Computed values

* Sn2CuAu (P-3m1), neutral vacant Cu site (next to 1 Au, 1 Cu and 6 Sn), cell size N_atoms = 36: HSE03 density of states within about 0.4 eV of the Fermi level 0.310 states/eV per atom
* Fe12PdPt3 (Im-3m): MACE-MPA-0 (machine-learned potential) energy of formation 0.0 eV/atom
* pyrite-type GeN2, Te dopant on a Ge site, site fraction 1/8: PET-OMat-S+D3(BJ) (machine-learned potential) substitution energy 4.5 eV
* Cu4Pt (I4/mmm), (101)-oriented surface, 10.8 Å slab: HSE12s work function 4.5 eV
* InAgCa2, (100) thin film, parent-cubic {110} orientation, thickness of about 10 Å, with replacement of the outermost calcium by barium: AM05 work function 1.5 eV
* BeSiSb2 (I-42d), (110) surface, 10.2 Å film: TASK electron affinity 4.5 eV
* Pb7S4Se3 (Cm), Sb dopant on a Pb site (site 7 of 7), site fraction 1/21: r²SCAN substitution energy 1.7 eV
* NiY6Br10 (P-1), Se dopant on a Br site (site 4 of 5), site fraction 1/20: HSE calculated widest gap near the Fermi level 0.590 eV, calculated gap between filled and empty levels 0.590 eV, net spin moment of the cell 1 μB, largest spin moment on one atom 0.149 μB
* InNi3 (P63/mmc): HSE density of states within about 0.4 eV of the Fermi level 0.376 states/eV per atom, spin polarisation near the Fermi level -36.58 %, largest spin moment on one atom 0.701 μB
* CoCrTi2 (P4/mmm), (110)-oriented surface, 4.2 Å slab: r²SCAN density of states within about 0.2 eV of the Fermi level 1.081 states/eV per atom
* RuSr2H6 (Fm-3m), (110)-oriented surface, 8.0 Å slab: SevenNet-l3i5 (machine-learned potential) surface energy 0.4 J/m2
* Al3CoY3Si2 (P31m), neutral Co-on-Si antisite, supercell size: 27 atoms, reference: pure elements: HSE (remark: doubtful: it includes the strain energy of another functional's geometry) defect formation energy 2.3 eV
* A15 IrMo3, In dopant on an Ir site, site fraction 1/8: HSE density of states within about 0.4 eV of the Fermi level 0.802 states/eV per atom
* Nb3Si2 (P4/mbm), Ta substituting for Nb (6-fold site), 1 in 18: HSE density of states within about 0.4 eV of the Fermi level 0.441 states/eV per atom
* GaIn5N3PAs2 (Cm): r²SCAN density 5.923 g/cm³, mean distance to the nearest neighbour 2.209 Å, lattice constant a 6.650 Å, lattice constant b 11.53 Å, lattice constant c 6.339 Å, β of the conventional cell 90.20 °
* RhCa2 (Fm-3m), (111)-oriented surface, 15.7 Å slab: optB86b-vdW (remark: doubtful: it includes the strain energy of another functional's geometry) surface energy 0.7 J/m2